r²SCAN run on MgPd2Sn (space group Fm-3m) finished: G = 41.3 GPa, E-modulus = 112 GPa, Poisson ratio (ν) = 0.35, density ρ = 8.85 g/cm3, bulk modulus B = 127 GPa, universal anisotropy index A^U = 2.1
r²SCAN run on Cu2HgGeSe2S2 (space group C2) finished: G = 26.5 GPa, E-modulus = 70.5 GPa, Poisson ratio (ν) = 0.33, density ρ = 6.01 g/cm3, bulk modulus B = 69.2 GPa, universal anisotropy index A^U = 0.90
r²SCAN+U run on FeGa2(PO4)3 (space group C2) finished: G = 24.8 GPa, E-modulus = 60.4 GPa, Poisson ratio (ν) = 0.22, density ρ = 3.37 g/cm3, bulk modulus B = 34.9 GPa, universal anisotropy index A^U = 0.53
r²SCAN run on Ag5Sn (space group C2/m) finished: G = 22.8 GPa, E-modulus = 63.3 GPa, Poisson ratio (ν) = 0.39, density ρ = 9.98 g/cm3, bulk modulus B = 94.1 GPa, universal anisotropy index A^U = 2.6
r²SCAN run on Ca3Zn2In2 (space group Cmmm) finished: G = 23.1 GPa, E-modulus = 58.0 GPa, Poisson ratio (ν) = 0.25, density ρ = 4.48 g/cm3, bulk modulus B = 38.6 GPa, universal anisotropy index A^U = 1.6
r²SCAN run on Rh2PtSb (space group P4/mmm) finished: G = 89.8 GPa, E-modulus = 238 GPa, Poisson ratio (ν) = 0.32, density ρ = 14 g/cm3, bulk modulus B = 224 GPa, universal anisotropy index A^U = 0.08
r²SCAN run on Al3 C3 Ta2 Ti4 (space group C2/c) finished: G = 130 GPa, E-modulus = 308 GPa, Poisson ratio (ν) = 0.18, density ρ = 6.65 g/cm3, bulk modulus B = 163 GPa, universal anisotropy index A^U = 0.05
r²SCAN run on Ga3 Os1 Tb1 (space group Pm-3m) finished: G = 70.8 GPa, E-modulus = 180 GPa, Poisson ratio (ν) = 0.27, density ρ = 10.6 g/cm3, bulk modulus B = 133 GPa, universal anisotropy index A^U = 0.40
r²SCAN+U run on Ba2 F10 Fe3 (space group P21/c) finished: G = 23.5 GPa, E-modulus = 63.2 GPa, Poisson ratio (ν) = 0.34, density ρ = 4.92 g/cm3, bulk modulus B = 65.4 GPa, universal anisotropy index A^U = 0.44
r²SCAN+U run on Al1 Ga1 Mn1 O4 (space group Cmcm) finished: G = 52.2 GPa, E-modulus = 140 GPa, Poisson ratio (ν) = 0.34, density ρ = 4.54 g/cm3, bulk modulus B = 147 GPa, universal anisotropy index A^U = 2.0
r²SCAN run on Hf2NiAsP (space group P63/mmc) finished: G = 85.3 GPa, E-modulus = 219 GPa, Poisson ratio (ν) = 0.28, density ρ = 10.7 g/cm3, bulk modulus B = 164 GPa, universal anisotropy index A^U = 0.42
r²SCAN run on ordered Hf0.25Ti0.75O2 (space group P-1) finished: G = 70.3 GPa, E-modulus = 182 GPa, Poisson ratio (ν) = 0.29, density ρ = 6.09 g/cm3, bulk modulus B = 112 GPa, universal anisotropy index A^U = 4.0
r²SCAN run on Ca1 La2 Pt2 (space group P4/mbm) finished: G = 16.0 GPa, E-modulus = 44.4 GPa, Poisson ratio (ν) = 0.39, density ρ = 8.85 g/cm3, bulk modulus B = 68.7 GPa, universal anisotropy index A^U = 1.2
r²SCAN run on Bi1 In1 O4 (space group Cmmm) finished: G = 65.1 GPa, E-modulus = 172 GPa, Poisson ratio (ν) = 0.32, density ρ = 8.03 g/cm3, bulk modulus B = 152 GPa, universal anisotropy index A^U = 2.4
r²SCAN run on BaSr2In4 (space group Immm) finished: G = 19.8 GPa, E-modulus = 48.4 GPa, Poisson ratio (ν) = 0.22, density ρ = 5.24 g/cm3, bulk modulus B = 25.9 GPa, universal anisotropy index A^U = 1.8
r²SCAN run on Sb1 Sn3 Y2 (space group I41/amd) finished: G = 37.3 GPa, E-modulus = 93.1 GPa, Poisson ratio (ν) = 0.25, density ρ = 6.80 g/cm3, bulk modulus B = 60.1 GPa, universal anisotropy index A^U = 0.63
r²SCAN run on Pt1 Sb2 Zr6 (space group P-62m) finished: G = 64.2 GPa, E-modulus = 164 GPa, Poisson ratio (ν) = 0.28, density ρ = 8.26 g/cm3, bulk modulus B = 125 GPa, universal anisotropy index A^U = 0.19
r²SCAN run on Cu2 O5 Se1 (space group C2/m) finished: G = 17.4 GPa, E-modulus = 48.6 GPa, Poisson ratio (ν) = 0.40, density ρ = 4.70 g/cm3, bulk modulus B = 66.0 GPa, universal anisotropy index A^U = 46
r²SCAN run on Sr2MgPd3Sn4 (space group P-4m2) finished: G = 23.6 GPa, E-modulus = 63.7 GPa, Poisson ratio (ν) = 0.35, density ρ = 6.87 g/cm3, bulk modulus B = 69.3 GPa, universal anisotropy index A^U = 0.27
r²SCAN run on Bi1 Sn1 Sr4 (space group P4/mmm) finished: G = 16.0 GPa, E-modulus = 40.1 GPa, Poisson ratio (ν) = 0.25, density ρ = 4.43 g/cm3, bulk modulus B = 27.0 GPa, universal anisotropy index A^U = 0.51
r²SCAN run on ThSi2-type gadolinium disilicide finished: G = 27.3 GPa, E-modulus = 74.3 GPa, Poisson ratio (ν) = 0.36, density ρ = 6.08 g/cm3, bulk modulus B = 88.4 GPa, universal anisotropy index A^U = 1.5 [observed: density 6.19 g/cm³ (tetragonal)]
r²SCAN run on O9 P2 Pb4 (space group P21/c) finished: G = 22.4 GPa, E-modulus = 54.8 GPa, Poisson ratio (ν) = 0.23, density ρ = 7.14 g/cm3, bulk modulus B = 32.2 GPa, universal anisotropy index A^U = 0.73
r²SCAN run on Y2Ir3AlSi4 (space group P-4m2) finished: G = 50.0 GPa, E-modulus = 136 GPa, Poisson ratio (ν) = 0.36, density ρ = 8.82 g/cm3, bulk modulus B = 165 GPa, universal anisotropy index A^U = 0.34
r²SCAN run on Ga2 Mg1 Ru1 Sr1 (space group P4/mmm) finished: G = 28.2 GPa, E-modulus = 74.6 GPa, Poisson ratio (ν) = 0.32, density ρ = 5.13 g/cm3, bulk modulus B = 70.5 GPa, universal anisotropy index A^U = 13
r²SCAN+rVV10 run on In2 Mg2 S4 Se1 (space group P-3m1) finished: G = 20.3 GPa, E-modulus = 52.5 GPa, Poisson ratio (ν) = 0.30, density ρ = 3.91 g/cm3, bulk modulus B = 40.9 GPa, universal anisotropy index A^U = 1.1
r²SCAN run on Ba1 O4 Rh2 (space group Pmmn) finished: G = 45.7 GPa, E-modulus = 123 GPa, Poisson ratio (ν) = 0.34, density ρ = 6.73 g/cm3, bulk modulus B = 131 GPa, universal anisotropy index A^U = 1.7
r²SCAN run on Al1 Sb3 Ti2 (space group P-4m2) finished: G = 72.5 GPa, E-modulus = 175 GPa, Poisson ratio (ν) = 0.20, density ρ = 6.64 g/cm3, bulk modulus B = 98.3 GPa, universal anisotropy index A^U = 0.19
r²SCAN run on In1 Mg6 Sn2 (space group Immm) finished: G = 15.5 GPa, E-modulus = 41.7 GPa, Poisson ratio (ν) = 0.35, density ρ = 4.01 g/cm3, bulk modulus B = 46.2 GPa, universal anisotropy index A^U = 0.65
r²SCAN run on Au1 Ni1 Zn2 (space group P4/mmm) finished: G = 27.9 GPa, E-modulus = 78.8 GPa, Poisson ratio (ν) = 0.41, density ρ = 11.8 g/cm3, bulk modulus B = 150 GPa, universal anisotropy index A^U = 23
r²SCAN run on Ag1 Au1 Ca1 Sr1 (space group Amm2) finished: G = 17.7 GPa, E-modulus = 46.2 GPa, Poisson ratio (ν) = 0.31, density ρ = 6.37 g/cm3, bulk modulus B = 39.8 GPa, universal anisotropy index A^U = 0.25
r²SCAN run on Ba1 In3 Y2 (space group P4/mmm) finished: G = 23.1 GPa, E-modulus = 59.2 GPa, Poisson ratio (ν) = 0.28, density ρ = 6.08 g/cm3, bulk modulus B = 45.7 GPa, universal anisotropy index A^U = 2.5
r²SCAN run on Ag1 F6 Mg1 Pd1 (space group C2/c) finished: G = 16.6 GPa, E-modulus = 45.0 GPa, Poisson ratio (ν) = 0.35, density ρ = 4.69 g/cm3, bulk modulus B = 44.3 GPa, universal anisotropy index A^U = 1.1